Calculated properties

Calculations on the Ir/Ru/Ir trilayer of fcc Ir(111) and hcp Ru(0001), the Ru being 7 atomic planes thick (listed from the bottom up, strained by up to 0.4%, close-packed rows parallel, the two leads twinned) with r2SCAN meta-GGA (remark: an idealized interface) yield a lower iridium net Bader charge per unit area of -1.9 e/nm², an electrons lost per unit area by the Ru (Bader analysis, negative if gained) of 3.7 e/nm² and a net Bader charge per unit area of the upper Ir of -1.9 e/nm².